Computed values

At the DFT (r2SCAN) level, a C interstitial (Cᵢ) in cubic hafnium(III) nitride (HfN) (Fm3̄m) (C_N plus the kicked-out N atom, p_CH₄ = p_H₂ = 1 bar, competing compounds not considered) (remark: not checked against measurements) shows a log₁₀ solubility of C (C/host atomic ratio) at 100 °C of -61.0, a log₁₀ solubility of C (C/host atomic ratio) at 400 °C of -31.2 and a log₁₀ solubility of C (C/host atomic ratio) at 800 °C of -17.1.